compound	system	theory	remark	isotropic Si-29 hyperfine coupling of the atom with the most spin (charge state +1) [MHz]
interstitial Si near the interface of Si4O5N2 on Si(001)	1.2 Å into the Si from interface 1, bonded to 1 N + 1 O + 1 Si at charge +2, bonded to 1 N + 3 Si at charge 0	HSE	one site in one model; this method missed its lab check	-656.9